Simulation summary

CuAlSe1.786S0.214 (space group I-42d, tetragonal), random solid solution; HSE06 hybrid DFT; calculated band gap: 2.4 eV
pseudowollastonite (CaSiO3) (space group C2/c), (112) surface, ending in O (out of SiO4) over Ca (out of CaSi), O, half a plane of Ca2Si2O4, O, O, Si (out of CaSi), CaO2, SiO3 (out of SiO4) and Ca2SiO2, from the bulk band edges; HSE06 hybrid DFT; E_vac − E_CBM: 1.7 eV
zinc-blende indium phosphide, Zn–C complex (Zn_In–C_P); HSE06 hybrid DFT; metastable (+/0) charge transition level above the VBM: 0.27 eV; metastable (+/0) charge transition level below the CBM: 1.08 eV
scheelite-type yttrium orthovanadate, vanadium vacancy; HSE06 hybrid DFT (remark: further charges may be stable); (2−/5−) charge transition level above the VBM: 3.30 eV; (2−/5−) charge transition level below the CBM: 1.10 eV